DFT results

With a search for other structures (r²SCAN+rVV10, from learned potentials' guesses), we obtain for La2Sn3Bi3 (Pmmm, No. 47) a height above the crystal of the lowest other structure that a search finds of -9 meV per atom. Calculations on HfGe (Pnma, No. 62) with a search for other structures (r²SCAN, from learned potentials' guesses) yield a height above the crystal of the lowest other structure that a search finds of 22 meV per atom.